Computed values

- Ta2CoNiB2 in Pmc21, partner: Cu(111), face: (1 0 0): r²SCAN work of adhesion to Cu(111) by r2SCAN 3.63 J/m², wetting ratio with Cu(111) by r2SCAN 1.16
- MoTi2B2 in P4/mbm, tetragonal, partner: Cu(111), face: (0 0 1): r²SCAN work of adhesion to Cu(111) by r2SCAN 3.16 J/m², wetting ratio with Cu(111) by r2SCAN 1.01